formula & case & functional & remark & smallest bond length between H of the adsorbate and Si of the surface [Å] \\
\hline
atomic H adsorbed on Si-terminated tetragonal WSi2(112) precovered with 12.1 Si per nm² & 1.24 nm² cell & rev-vdW-DF2 & the surface itself rearranges & 1.50 \\